[HSE06-D3(BJ)//r²SCAN+rVV10] a-Al₂O₃ slab with 7.2 surface OH per nm², reaction [C2H5O]* + Hf(NMe2)4 → NMe2* + [C2H5O]Hf(NMe2)3 (Hf(NMe2)4 = tetrakis(dimethylamido)hafnium) at a full inhibitor layer of ethanol (bound by EtOH + OH* → C2H5O* + H2O; 5.4 per nm²), 1.11 nm² supercell (remark: not checked against measurements; from a constrained structure, not a true saddle; one patch of a glass that a learned potential made; the products lie above the transition state; the slab has a lower form): apparent activation energy relative to the separated reactants = 0.37 eV
[r²SCAN] rutile germania, interstitial ruthenium atom: minimum Ru–O interatomic distance in charge state +4 = 1.87 Å, minimum Ru–O interatomic distance in charge state +3 = 1.95 Å, minimum Ru–O interatomic distance in charge state +2 = 1.97 Å, minimum Ru–O interatomic distance in charge state +1 = 1.97 Å
[TASK] an N vacancy near the interface of Si3N4 on Si(001), 2.4 Å into the amorphous Si3N4 from interface 1, at a site bonded to 3 Si (remark: one site in one model; shallow levels aren't counted; includes a wider rearrangement of the stack): thermodynamically stable charge state with the Fermi level at the Si valence band maximum = 1 e, equilibrium charge state at EF = EC in Si = -1 e
[HSE] Y on Zr's site in a stack of monoclinic ZrO2(010) between TiN(001) electrodes with 5.5 more O per nm², 2.9 Å from the electrode's outer plane at interface 1, at a site bonded to 7 O, 9.2×10¹³ per cm² (remark: one site in one model; only its sign was checked against measurements): change in electron barrier height, ΔΦB,n (positive = higher EWF) = 0.14 eV